formula & symmetry & case & functional & remark & result \\
\hline
cubic GaMgSc2 & Fm-3m & - & DFT-r2SCAN & - & λe-ph 0.191; electron mean free path at 300 K 7.155 nm \\
orthorhombic niobium metal & Fddd & - & PBEsol+DMFT & - & maximum long-time d-shell magnetic moment in the paramagnetic phase 0.112 μB; largest equal-time local magnetic moment of any d shell 1.740 μB; quasiparticle mass renormalization 1.118 \\
cubic AuCuSi & F-43m & - & DFT-PBEsol & - & elastic stiffness coefficient c44 37.98 GPa; directionally averaged bare plasma frequency 8.784 eV; product of resistivity and electron mean free path, averaged over directions 7.246 10⁻¹⁶ Ω m²; VRH Poisson's ratio 0.395; polycrystalline P-wave velocity 4.191 km/s; vt (polycrystal) 1.750 km/s \\
r-boron monosulfide & R-3m & - & RPA@r²SCAN & - & E_form -0.61 eV/atom \\
hexagonal Ge3Y2Zn & P-6m2 & - & r²SCAN+SOC & - & density of electronic states g(E) within roughly 0.2 eV on either side of the Fermi level 0.251 states/eV per atom \\
monoclinic Bi2SSeTe & P2_1/m & - & r²SCAN+D3(BJ) & - & calculated energy gap 0.63 eV \\
orthorhombic AuPtY2 & Amm2 & at the lattice parameters of Y2PtCu & DFT-HSE06 & - & calculated energy gap 0.00 eV \\
triclinic As4GeK3RbSn & P1 & - & DFT-HSE06 & - & E_form -0.47 eV/atom \\
TiHfSb & I4mm & - & DFT-r2SCAN & - & product of resistivity and electron mean free path in the ab plane 19.46 10⁻¹⁶ Ω m²; ρ0λ along c 9.925 10⁻¹⁶ Ω m² \\
trigonal C4Hf2SnTi & P3m1 & - & DFT-r2SCAN & - & atomic volume 15.1 Å3/atom \\
tetragonal CNNbTi & P4mm & - & MACE-MPA-0 (machine-learned potential) & without LO-TO splitting & ω_max(Γ) 643 cm⁻¹ \\
orthorhombic C3HfTiW & Imm2 & - & PBEsol+DMFT & - & calculated energy gap 0.00 eV \\
rhombohedral Al3As2In2Sb3 & R3m & - & DFT-HSE06 & - & calculated minimum direct band gap 0.259 eV \\
tetragonal Cs4CuO2RbSe & P4/mmm & - & MACE-MPA-0 (machine-learned potential) & - & atomic volume 36.1 Å3/atom \\
PbCdSnSe3 & P3m1 & on the lattice of PbCdSnS3 & DFT-PBEsol & - & lowest optical phonon frequency at Γ (imaginary shown as negative) 69.83 cm⁻¹ \\
orthorhombic SSc3Se2 & Immm & - & SevenNet-0 (machine-learned potential) & - & atomic volume 19.7 Å3/atom \\